First-principles data

scalar-relativistic CCSD(T) run on neutral Ne atom interacting with a neutral Pd atom in vacuum, lowest electronic state found, relative to the separate atoms (remark: not checked against measurements) finished: interaction energy (2 Å apart) = 0.714 eV, interaction energy (2.2 Å apart) = 0.315 eV, interaction energy (2.4 Å apart) = 0.143 eV, interaction energy (2.6 Å apart) = 0.064 eV
scalar-relativistic LDA run on neutral Li atom interacting with a neutral Ti atom in vacuum, lowest electronic state found, relative to the separate atoms (remark: not checked against measurements) finished: interaction energy (1.3 Å apart) = 4.255 eV, interaction energy (1.4 Å apart) = 2.788 eV, interaction energy (1.5 Å apart) = 1.829 eV, interaction energy (1.6 Å apart) = 1.161 eV, interaction energy (1.8 Å apart) = 0.122 eV, interaction energy (2 Å apart) = -0.611 eV
scalar-relativistic PBE0 run on neutral Na atom interacting with a neutral Ta atom in vacuum, lowest electronic state found, relative to the separate atoms (remark: not checked against measurements) finished: interaction energy (0.6 Å apart) = 634.2 eV, interaction energy (0.7 Å apart) = 361.9 eV, interaction energy (0.8 Å apart) = 219.4 eV
scalar-relativistic Hartree-Fock run on neutral Be atom interacting with a neutral Ir atom in vacuum, lowest electronic state found, relative to the separate atoms (remark: not checked against measurements; lacks spin-orbit coupling, which matters here) finished: interaction energy (1.3 Å apart) = 8.848 eV, interaction energy (1.4 Å apart) = 5.048 eV, interaction energy (1.5 Å apart) = 2.664 eV, interaction energy (1.6 Å apart) = 1.202 eV